Simulation summary

With SOGGA11, we obtain for MgLaCuGa2 in I-4m2 an average volume per atom of 21.5 Å³ per atom.